Task: estimate the HSE06 result for PbCd2SeS2 [No. 8].
Answer: computed energy gap 2.57 eV

Task: estimate the HSE06 result for TaCu2Al [No. 99].
Answer: computed energy gap 0.00 eV

Task: estimate the HISS+SOC result for RbCaSbI6 [P312].
Answer: computed energy gap 3.08 eV

Q: What does HISS give for Mo2Pb3Sb [No. 42] (at the lattice parameters of Mo2Sn3Sb)?
A: The computed energy gap is 0.00 eV.